{"compound": "hcp Pd", "space_group": "P63/mmc", "method": "GFN1-xTB (tight binding)", "stiffness matrix element C11 [GPa]": 160.6, "stiffness matrix element C12 [GPa]": 163.4, "stiffness matrix element C13 [GPa]": 125.8, "stiffness matrix element C33 [GPa]": 195.7, "stiffness matrix element C44 [GPa]": 20.09}
{"compound": "lithium fluoride", "space_group": "Fm-3m, No. 225", "system": "under an applied pressure of 7.5 GPa", "method": "GW (G0W0 from PBE)", "calculated minimum direct band gap [eV]": 14.60, "expt.": "LiF (Fm-3m) at ambient pressure: band gap = 13.7 eV (single crystal, direct)"}